self-consistent phonons (a learned potential corrected by r2SCAN+rVV10, on DFT's structure as the potential relaxed it when warm) gives tetragonal AgHg2InTe4 in I-42m, no. 121 a mean atomic volume at 300 K by SCPH with an r²SCAN-corrected machine-learned force field of 34.25 Å³/atom and an anharmonicity score σ^A at 300 K from SCPH using an r2SCAN+rVV10-corrected MLIP of 0.35.